{"compound": "hR24-WB₃", "method": "SCAN+rVV10", "N(E) within ~0.2 eV of EF [states/eV per atom]": 0.087}
{"compound": "NbAu₆Ni", "space_group": "P4/mmm, #123", "method": "PBEsol", "electron spin polarization in an energy window around EF [%]": 6.57}